Calculated properties

bixbyite In₂O₃ (space group #206), point defect Cd_{In}, C2-symmetric In site, charge -1, no free-carrier scattering, 1e20 defects/cm³ by r²SCAN + T-matrix and Boltzmann transport (remark: this method missed its lab check on dopants that give free carriers; the defect's scattering is probably a little low) => average inverse phonon lifetime due to defects at 0.5 THz 0.0043 ns⁻¹, average inverse phonon lifetime due to defects at 1 THz 0.073 ns⁻¹, average inverse phonon lifetime due to defects at 1.5 THz 0.45 ns⁻¹, average inverse phonon lifetime due to defects at 2 THz 2.3 ns⁻¹, average inverse phonon lifetime due to defects at 3 THz 20 ns⁻¹, average inverse phonon lifetime due to defects at 4 THz 22 ns⁻¹
corundum-type Ga₂O₃, point defect Fᵢ, charge -1, no free-carrier scattering, 1e20 defects/cm³ by PBEsol (partly with r²SCAN force constants) + T-matrix and Boltzmann transport (remark: the same calculation in r2SCAN missed its lab check on dopants that give free carriers; the defect's scattering is probably a little low) => average inverse phonon lifetime due to defects at 1.5 THz 0.74 ns⁻¹, average inverse phonon lifetime due to defects at 2 THz 2.4 ns⁻¹, average inverse phonon lifetime due to defects at 3 THz 22 ns⁻¹, average inverse phonon lifetime due to defects at 4 THz 64 ns⁻¹, average inverse phonon lifetime due to defects at 6 THz 79 ns⁻¹, average inverse phonon lifetime due to defects at 8 THz 100 ns⁻¹